| compound | space group | theory | result |
|---|---|---|---|
| Mg2ReH6 | Fm-3m | DFT-r2SCAN | crystallographic density Dx 5.18 g/cm³; energy relative to competing phases 104 meV atom⁻¹; E_coh 2.93 eV per atom; DOS at EF 0.26 per eV per atom |
| CrOF2 | Cc | a test of r²SCAN+U's magnetic order (no splitting calculated) | HSE06 mean altermagnetic band splitting 0.000 eV |